When the reaction Ru(EtCp)2(g) + 5 H2(g) → Ru(s) + 7 C2H4(g) is calculated with optB88-vdW//rev-vdW-DF2 (remark: this method missed its lab check, putting depositions too far uphill), the electronic reaction energy is 2.10 eV, the reaction free energy with each gas at 1 bar (200 °C) is 0.78 eV, the reaction free energy with each gas at 1 bar (300 °C) is 0.40 eV and the reaction free energy with each gas at 1 bar (400 °C) is 0.05 eV.
When C at the asymmetric 52.2° grain boundary (3 -4 0)/(2 -11 10) (Σ75) in fcc Cu (lowest arrangement found, 2.09 solute atoms per nm²) is calculated with GGA-PBEsol (remark: not checked against measurements; may depend on the cell's size), the segregation energy from its most stable site in bulk Cu (negative if bound) (mean per solute atom) is -1.28 eV.
We ran scalar-relativistic LDA on a neutral Si atom interacting with a neutral La atom in vacuum (zero of energy at infinitely separated atoms, lowest electronic state obtained) (remark: not checked against measurements) and found that its interaction energy (0.6 Å apart) is 813.7 eV, its interaction energy (0.7 Å apart) is 487.0 eV, its interaction energy (0.8 Å apart) is 305.9 eV, its interaction energy (0.9 Å apart) is 204.4 eV, its interaction energy (1 Å apart) is 142.7 eV and its interaction energy (1.1 Å apart) is 98.75 eV.
We ran r2SCAN meta-GGA on an O atom (neighbours Ga at 1.88 Å (which has 3 O), In at 2.17 Å (5 O), In at 2.18 Å (6 O), Zn at 2.44 Å (6 O); 3.19 Å from the defect) at an O vacancy holding one H (charge 0; as H on metal; the missing O was bonded to 3 In and 1 Ga; nearest metals Ga at 1.8 Å, In at 2.4 Å, In at 2.5 Å, In at 2.6 Å and Ga at 3.4 Å) in a-InGaZnO (In:Ga:Zn = 2:1:2) (remark: a learned potential made the glass; it may ionize in a larger cell; this form is never the stable one in HSE06) and found that its net s spin on the atom (in its PAW sphere) is 0.006 electrons and its net p spin on the atom (in its PAW sphere) is 0.052 electrons.
When F on O's site in amorphous In-Zn oxide (In:Zn = 5:1) (at an O site originally bonded to Zn at 2.04 Å, In at 2.27 Å, In at 2.32 Å, In at 2.43 Å, In at 2.53 Å) is calculated with DD-PBE0 (remark: a learned potential made the glass; not checked against measurements; one site in one model), the reaction energy of filling the O vacancy (negative if favourable) (from ½F2, charge +2 when empty and +1 when filled, Fermi level at the conduction band minimum) is -4.41 eV.
When ZnInGaO4 [No. 160] (modeled as an ordered structure, oxygen site surrounded by 1 Zn and 3 In atoms) is calculated with r2SCAN meta-GGA, the distance from O to Zn (the nearest Zn) is 1.97 Å, the stretching force constant between O and Zn (the nearest Zn) is 5.5 eV/Å², the distance from O to In (the 3 nearest In) is 2.19 Å and the stretching force constant between O and In (the 3 nearest In) is 4.4 eV/Å².
When the decomposition SiH2Cl2* → SiH2Cl* + Cl* over Ni-terminated δ-Ni2Si(100), indexed with b < a < c is calculated with rev-vdW-DF2 (remark: not checked against measurements), the reaction energy (each species adsorbed separately) is -0.55 eV.
We ran transition-state theory on RPBE//r²SCAN+rVV10 on the reaction H2O(g) → OH* + H* (dissociative adsorption) at neighbouring atoms of two dimers in one row (bare Si and bare Si) on clean Si(001)-(2×1) (periodic surface cell, 2.36 nm²) (remark: r2SCAN+rVV10 missed its lab check on barriers; the path was followed in a higher electronic state) and found that its log10 of the rate constant of crossing the barrier in s⁻¹ (from the adsorbed state, 1000 °C) is 11.6.
We ran r²SCAN+rVV10 on a free-standing (110) film of 6 cation layers cut from tetragonal (P42/nmc) Hf0.5Zr0.5O2 (indexed on a 3.6 × 3.6 × 5.2 Å cell, Hf and Zr in alternate planes, with 1 × (O added as a peroxide) on each face per 26 Å² cell) (remark: not checked against measurements; it may have no barrier to the lower form; only metastable) and found that its surface stress along the cell's 5.06 Å edge (positive if tensile) is 3.48 N/m, its surface stress perpendicular to the cell's 5.06 Å edge (positive if tensile) is 4.99 N/m and its magnitude of the shear surface stress along the cell's 5.06 Å edge is 0.11 N/m.
When an O atom (neighbours Ga at 1.86 Å (which has 4 O), Ga at 1.91 Å (5 O), Ga at 1.98 Å (4 O); 2.23 Å from the defect) at an O vacancy holding one H (charge +1; as H on metal; the missing O was bonded to 3 Ga; nearest metals Ga at 1.8 Å, Ga at 2.0 Å, Ga at 2.3 Å, Zn at 3.2 Å and Ga at 3.3 Å) in amorphous Ga-Zn oxide (Ga:Zn = 2:1) is calculated with HSE06 on r²SCAN geometries (remark: such values missed their lab check; a learned potential made the glass), the quadrupole coupling C_Q of ¹⁷O is 6.00 MHz and the field-gradient asymmetry η is 0.53.
When CH2OH on CO-precovered Rh(111) (9.9 CO/nm²) (cell cross-section 1.01 nm^2) is calculated with rev-vdW-DF2 (remark: this method missed its lab check on clean surfaces), the formation energy (against CH4(g), H2O(g) and H2(g)) is 1.33 eV and the change in adsorption energy from the clean surface (positive if weaker) is 0.42 eV.
We ran HSE06-D3(BJ)//r²SCAN+rVV10 on tetrakis(dimethylamido)hafnium adsorbed on a full inhibitor layer of 2,2,6,6-tetramethyl-3,5-heptanedione (enol) (bound by Hthd + OH* → C11H19O2* + H2O; 1.4 per nm²) on amorphous SiO2 with 4.1 OH per nm² (1.45 nm² cell) (remark: not checked against measurements; one patch of a glass that a learned potential made; the reference layer relaxed to a lower form; the slab has a lower form) and found that its molecular adsorption energy (negative if bound) is -0.90 eV.
When interstitial W in HfO2 [Pca21] is calculated with DD-RSH-CAM (remark: a lower state may be missing; spin-orbit coupling matters here, and is left out; less sure for a partly filled d or f shell; this method missed its lab check), the transition level above valence band (+2/+1) is 4.49 eV, the transition level below conduction band (+2/+1) is 2.62 eV, the transition level above valence band (+1/0) is 5.15 eV and the transition level below conduction band (+1/0) is 1.95 eV.
When the reaction Si-O + NH3 → Si-NH2 + H-O of one molecule with one Si-O bond in OSG network (SiCOH) of composition Si27C18O45H54 with 1.5 silicon atoms per CH3 group (attack at the Si of one SiO3C1 unit, 1.63 Å bond taken as typical, leaving O shared by 2 Si with a bridging angle of 148°) is calculated with r²SCAN on r²SCAN+rVV10 geometries (remark: barely checked against measurements; the glass is a bond-switching model; probably about 0.2 eV too low, to judge by coupled cluster on molecules), the transition-state energy (relative to the free gas and the empty glass) is 1.93 eV and the activation barrier (from the molecule's lowest state beside the bond) is 1.91 eV.
When the CoAl(110) surface reaction AlH(N(CH3)3) → Al(N(CH3)3) + H (Al/Co termination, all species adsorbed) is calculated with rev-vdW-DF2, the Al-H distance in the transition state (breaking bond) is 2.26 Å, the magnitude of the transition state's imaginary frequency (rigid slab) is 407 cm-1, the net Bader charge on the adsorbate in the transition state is 0.95 e and the zero-point correction to the forward barrier is -0.05 eV.
When a rhodium atom occupying an aluminum lattice site (RhAl) in sapphire (Al2O3) (ground-state structure at each charge state q) is calculated with r2SCAN meta-GGA (remark: not checked against measurements), the transition level above valence band (0/-1) is 4.66 eV, the pressure coefficient of the transition level's height above the valence band (0/-1) is 24 meV/GPa and the pressure coefficient of the transition level's depth below the conduction band (0/-1) is 26 meV/GPa.
When ZrO2 in the tetragonal P42/nmc structure with Sr replacing 3.12% of the cations, charge-balanced by vacancies on 1.56% of the O sites (epitaxially strained to the (001) plane of the polar phase at -2% biaxial strain, in its own lowest-energy orientation, single Zr31SrO63 SQS) is calculated with r²SCAN+rVV10, the density is 6.067 g/cm³ and the effective polar phonon frequency is 209 cm-1.
We ran rev-vdW-DF2 on solid Zn2(C8H18NO)2(Et)2 (C8H18NO has SMILES CC(CC(C)(C)[O-])N(C)C) (molecular crystal, space group P-1, 1 formula unit per primitive cell) and found that its mean Zn-O bond length is 2.006 Å, its mean Zn-C bond length is 1.981 Å, its mean Zn-N bond length is 2.225 Å, its shortest intermolecular H-H contact is 2.24 Å, its shortest intermolecular C-H contact is 2.86 Å and its shortest intermolecular C-C contact is 3.58 Å.
We ran RPBE//rev-vdW-DF2 on the reaction Ti(N(CH3)2)3(Cp)* → Ti(N(CH3)2)2(Cp)* + N(CH3)2* on N/Ti-terminated TiN(100) (remark: the reactant is unbound in this method, so this means little) and found that its activation barrier from the adsorbed reactant is 2.21 eV.
When the reaction Si4H10(g) → Si2H5* + Si2H5* (dissociative adsorption) at the two atoms of one dimer (bare Ge and bare Ge) on H-terminated Ge(001)-(2×1) except at the reaction site (periodic surface cell, 2.56 nm²) is calculated with RPBE//r²SCAN+rVV10 (remark: not checked against measurements), the adsorption energy before reaction (negative if bound) is 0.29 eV and the reaction energy (from the separated reactants to the product) is -0.91 eV.
We ran HSE06-D3(BJ)//r²SCAN+rVV10 on the reaction OH* + aniline → NHPh* + H2O (surface group's replacement) on hydroxylated bixbyite Y2O3(111) (3.1 bridging OH nm⁻²) (periodic surface cell, 1.94 nm²) (remark: not checked against measurements; a higher saddle may lie on the way; the product isn't quite the equation's) and found that its activation barrier (from the adsorbed state) is 1.00 eV, its transition-state energy (relative to the separated reactants) is -0.68 eV, its reverse barrier (from an intermediate) is 0.33 eV and its overall barrier (largest rise from any state to a later one, desorption included) is 2.11 eV.
We ran r²SCAN-D4//ωB97X-D3(BJ) on the gas-phase protolysis Pt(acac)2 + N2H4 → Pt(NH2NH)(acac) + Hacac (Hacac: acetylacetone (enol), acac: acetylacetonate) (remark: the same calculation in ωB97M-V missed its lab check on transition metals' reaction enthalpies) and found that its reaction enthalpy at 298 K is 68.9 kJ/mol.
We ran rev-vdW-DF2 on a substitutional Si impurity at a lattice site 2.2 Å beneath the (110) surface of Ta and found that its height of Si above the clean surface's top atoms is -2.49 Å, its displacement of Si from the lattice site is 0.25 Å, its distance from Si to the nearest Ta is 2.72 Å, its Bader charge of Si is -0.89 e and its largest displacement of a host atom is 0.19 Å.
When the reaction SiHCl3* → SiCl3* + H* on Co/Si-terminated CoSi(100) precovered with 7.7 O per nm² (1.17 nm² cell) is calculated with r²SCAN+rVV10//rev-vdW-DF2 (remark: the same calculation in rev-vdW-DF2 missed its lab check on clean surfaces' barriers; the surface itself rearranges; the energy of spin polarization is rev-vdW-DF2's; the layer rearranges into a lower form than its reference; an adsorbed state may be short-lived; the layer has a lower arrangement that the search missed; counts from the reactant's rearranged layer; the barrier may be too low, as DFT didn't follow the whole path; the slab's lower magnetic state isn't used), the reverse activation barrier from the separately adsorbed products is 1.86 eV.
We ran ωB97M-V//PBE0-D3(BJ) on the gas-phase reaction InMe2(NEt2) → InMe(NEt2) + Me (remark: not checked against measurements) and found that its bond dissociation enthalpy at 298 K is 270.9 kJ/mol, its Gibbs energy of reaction at 298 K and 1 bar is 224 kJ/mol, its Gibbs energy of reaction at 500 K and 1 bar is 190 kJ/mol and its Gibbs energy of reaction at 700 K and 1 bar is 156 kJ/mol.
We ran CCSD(T)//ωB97X-D3(BJ) on the gas-phase ion-pair formation e⁻ + SH(NEtMe) → SH⁻ + NEtMe⁺ (rearranged) + e⁻ (remark: not checked against measurements) and found that its thermochemical threshold energy at 0 K is 5.47 eV.
When Mg [No. 229] ((111) surface orientation, in-plane transport direction orthogonal to [10-1], no grain boundaries, purely diffuse surface scattering) is calculated with r²SCAN + a Boltzmann size-effect model (remark: the phonons aren't converged; the lattice has imaginary phonons at 295 K in one or more functionals), the thin-film resistivity at 295 K (5 nm thick) is 14.2 μΩ cm, the thin-film resistivity at 295 K (10 nm thick) is 10.4 μΩ cm and the thin-film resistivity at 295 K (20 nm thick) is 8.22 μΩ cm.
We ran rev-vdW-DF2 on SiH3SiH2SiH2 adsorbed on the Si-terminated C54-TiSi2(111) surface precovered with 8.8 Si atoms/nm² (cell cross-section 1.36 nm^2) and found that its shortest bond from adsorbate Si to surface Si is 2.35 Å, its longest Si-H bond length within the adsorbate is 1.50 Å and its Si-Si bond length within the adsorbate is 2.35 Å.
When gaseous [Hf(OEt)4]2 is calculated with PBE0-D3(BJ), the dipole moment is 0.25 D, the HOMO energy is -7.21 eV, the theoretical HOMO-LUMO gap is 6.96 eV, the zero-point energy is 1475.6 kJ/mol, the standard entropy at 298 K is 1013 J/(mol K) and the harmonic wavenumber of the strongest infrared band is 1211 cm-1.
We ran r²SCAN+rVV10 on a substrate-free ZrO2 film 5 cation layers thick, cut parallel to the (-111) plane of the monoclinic P21/c crystal (each face with 4 O exchanged for NH per 44 Å²) (remark: not checked against measurements) and found that its mean cation Bader charge in cation layer 1 (counted from the surface, mean of both faces) is 2.55 e, its mean cation Bader charge in cation layer 2 (counted from the surface, mean of both faces) is 2.67 e and its mean cation Bader charge in cation layer 3 (counted from the surface, mean of both faces) is 2.67 e.
We ran rev-vdW-DF2 on the OH adlayer on the Mo/Si-terminated (110) surface of tetragonal MoSi2 (cell cross-section 1.25 nm^2) (remark: at best metastable in rev-vdW-DF2) and found that its work function (8.0 per nm²) is 4.75 eV, its mean Bader charge per adsorbate (8.0 per nm²) is -0.72 e, its work function (11.2 per nm²) is 4.82 eV, its mean Bader charge per adsorbate (11.2 per nm²) is -0.72 e, its work function (12.8 per nm²) is 5.15 eV and its mean Bader charge per adsorbate (12.8 per nm²) is -0.71 e.
We ran r²SCAN+rVV10 on a free-standing (10-10) film of 6 cation layers cut from wurtzite (P63mc) ZnO (at -2% biaxial strain, bare) (remark: not checked against measurements; the k-mesh can miss a band edge) and found that its electron affinity (from the bulk band edge, mean of both faces) is 5.08 eV.